DFT results

hydrogenated amorphous SiCN with 39 atomic percent hydrogen (simulated as Si36N22C28H54), reaction Si-H + HCl → Si-Cl + H2 of one molecule with one Si-H bond, at one 1.5 Å bond picked for a low transition state, with the attacked Si bonded to 1 H, 2 N and 1 C, and the leaving H to 1 Si, before the molecule comes by r2SCAN+rVV10 (remark: the glass is a bond-switching model) → partial charge of the attacked silicon from Bader analysis 2.93 e, net atomic charge of the leaving H from Bader analysis -0.70 e
Si27C18O45H54 model of organosilicate glass (SiCOH) with a methyl-to-silicon ratio of 2:3, reaction Si-O + NH3 → Si-NH2 + H-O of one molecule with one Si-O bond, pre-reactive complex, one typical scissile bond (1.63 Å), attack at Si bearing 3 O and 1 C, leaving-group O attached to 2 Si, angle at O of 148° by r2SCAN+rVV10 (remark: the glass is a bond-switching model) → partial charge of the attacked silicon from Bader analysis 3.16 e, net atomic charge of the leaving O from Bader analysis -1.64 e, QTAIM charge of the molecule's N atom -1.20 e, atoms-in-molecules (AIM) net charge of the transferred hydrogen 0.41 e